| Formula | Symmetry | Functional | Result |
|---|---|---|---|
| Y4Cu2AuZn | R-3m | r2SCAN meta-GGA | mean atomic volume 21.9 Å^3/atom |
| monoclinic Rh2Pt5Cu2 | C2/m | r2SCAN meta-GGA | plasma frequency 3.39 eV; RMS Fermi velocity 2.31 ×10⁵ m/s; resistivity–mean free path product (ρλ) 11.3 ×10⁻¹⁶ Ω m²; smallest intraband plasma frequency 2.81 eV; largest principal value of ωp 3.77 eV; ρλ along the most favorable axis 9.40 ×10⁻¹⁶ Ω m² |
| orthorhombic Sr4Sb2S | Cmce | r2SCAN+rVV10 | density of states effective mass for electrons 0.47 m_0; conduction band effective density of states Nc at 300 K 8e+18 per cm³; energy offset of the second conduction band from the first 0.08 eV; valence-band hole effective mass 1.1 m_0; hole density-of-states effective mass 1.2 m_0; valence-band effective DOS at 300 K 3.3e+19 per cm³ |
| Ta3WMo4 | P4/mmm | r2SCAN meta-GGA | product of resistivity and electron mean free path along the least favourable axis 10.8 ×10⁻¹⁶ Ω m² |